With HSE, we obtain for Ni₈Al₃C (space group P422) a formation energy of -0.01 eV/atom.